First-principles data

Task: estimate the BLYP result for tetragonal CoTi$_4$(100) surface (I4/m, no. 87) (7.0-Å-thick slab) (remark: doubtful: it includes the strain energy of another functional's geometry).
Answer: surface energy per unit area 1.45 J m⁻²

Task: estimate the DFT-r2SCAN result for the neutral Sn vacancy (site 3 of 3) in monoclinic ordered Sn$_{0.1875}$Ge$_{0.8125}$ (Cm, no. 8) (periodic cell with 48 atoms) (remark: doubtful: a label or description may not fit the structure that was computed).
Answer: N(E) within ~0.4 eV of E$_F$ 0.137 states/eV per atom